Computed values

## As2S3 (arsenic trisulfide) [P-1, No. 2], uniaxial [100] strain of -1.5%
HSE06@PBE results
calculated VBM–CBM gap: 2.44 eV
measured: unstrained As2S3 (amorphous): optical gap = 2.4 eV (Tauc gap, bulk glass, approximate)

## Sr3PbF8 [Pm-3m, No. 221], at the lattice parameters of Ca3PbF8
PBE0@PBE results
calculated VBM–CBM gap: 7.34 eV

## W2MoReS8 [P-6m2]
vdW-DF-C09 results
calculated VBM–CBM gap: 0.00 eV

## TiMoTe4 [P-6m2, No. 187], under +3% shear between [11-20] and [0001]
rev-vdW-DF2 results
calculated VBM–CBM gap: 0.00 eV

## K3RbSeTe4 [R3m, No. 160]
rev-vdW-DF2 results
calculated VBM–CBM gap: 0.92 eV

## BiOBr [Pnma]
HSE06@PBE results
calculated VBM–CBM gap: 3.61 eV
measured: BiOBr (matlockite (PbFCl type), P4/nmm): band gap = 2.8 eV (approximate)

## NaMnO2 (sodium manganese dioxide) [P-1, No. 2], uniaxial strain ∥ [001]: +1%, transverse dimensions constant
HSE03 results
calculated VBM–CBM gap: 3.72 eV

## wurtzite SiGe, +1.2% (11-20) biaxial strain
PBE0 results
calculated VBM–CBM gap: 1.56 eV
measured: Si0.5Ge0.5 (alloy, amorphous): optical gap = 1.43 eV (film, hydrogenated a-Si,Ge:H, about 50 at.% Ge, magnetron sputtered, Tauc plot)

## ferroelectric orthorhombic hafnium oxide, under +3% shear between [100] and [010]
DFT (PBE) results
calculated VBM–CBM gap: 4.37 eV
measured: unstrained HfO2 (monoclinic, P21/c): band gap = 5.8 eV

## CdZnS2 [P-4m2, No. 115], at the lattice parameters of CdZnSe2
HSE06 hybrid DFT results
calculated VBM–CBM gap: 2.32 eV

## Hg2ZnS2Se [P3m1]
r2SCANh+D4 results
calculated VBM–CBM gap: 0.43 eV

## W2Se3Te [P-3m1, No. 164]
rev-vdW-DF2 results
calculated VBM–CBM gap: 0.67 eV